Computed values

Task: estimate the LAK on r2SCAN geometries result for an O atom (bonded to 1 In, 1 Ga and 2 Zn; 2.92 Å from the defect) at an O vacancy (charge 0; the missing O was bonded to 2 Ga and 1 Zn; nearest metals Zn at 1.6 Å, Ga at 1.8 Å, Ga at 1.8 Å, Zn at 3.2 Å and In at 3.4 Å) in melt-quenched amorphous InGaZnO$_4$ (quench rate 270 K/ps) (remark: such values missed their lab check; a learned potential made the glass).
Answer: C_Q(¹⁷O) -2.39 MHz